Calculated properties

[r²SCAN+U] SrFe(SeO4)2 (No. 2): minimum selenium–oxygen bond distance d_min = 1.65 angstrom, minimum iron–oxygen bond distance d_min = 2.13 angstrom, minimum strontium–oxygen bond distance d_min = 2.87 angstrom
[r²SCAN+rVV10] La2PdTe3 (No. 62): minimum palladium–tellurium bond distance d_min = 2.63 angstrom, minimum lanthanum–tellurium bond distance d_min = 3.27 angstrom